{"formula": "ZrSnS4", "case": "2D sheet", "xc": "PBEsol", "electron affinity [eV]": 6.30}